Compound & Symmetry & Method & Threshold energy for direct absorption of 1 per micrometer [eV] & Calculated E$_{onset}$ − E$_g$ [eV] & Threshold energy for direct absorption of 10 per micrometer [eV] & Linear absorption coefficient (direct transitions, 589 nm) [per μm] & Ideal solar cell efficiency for a 0.5 μm thick absorber with direct absorption only [%] \\
\hline
CH9Cl2N5 & P21/c & r²SCAN+rVV10 shifted to the HSE06 gap & 6.28 & 0.01 & 6.45 & 0.00 & 0.0 \\
Li$_2$SeO$_3$ & P$\bar{1}$ & r²SCAN+rVV10 shifted to the HSE06 gap & 6.02 & 0.38 & 6.09 & 0.00 & 0.0 \\
FrLaNb$_2$O$_7$ & P4/mmm & r²SCAN shifted to the HSE06 gap & 4.27 & 1.21 & 5.05 & 0.00 & 0.2 \\
C$_{15}$H$_{16}$N$_2$O$_2$ & P$\bar{1}$ & r²SCAN+rVV10 shifted to the HSE06 gap & 3.97 & 0.00 & 3.98 & 0.00 & 0.0 \\